First-principles data

[DD-PBE0 on HSE06 geometries] Si, interstitial Co paired with a Sn substitutional, charge +1, spin 1, about C2v symmetry, nucleus: Si with 3 Si at 2.34 to 2.37 Å, 1 Co at 2.49 Å and 1 Sn at 2.57 Å, 2.49 Å from the atom with the most spin, mean of 2 alike: local spin population from Voronoi analysis = 0.046 electrons
[r2SCAN on HSE06 geometries] AlN, Si at the Al position paired with Li at the Al position, charge 0, spin 1/2, about C1 symmetry, nucleus: Si with 4 N at 1.71 to 1.80 Å, part of the defect, 3.78 Å from the atom with the most spin: local spin population from Voronoi analysis = 0.000 electrons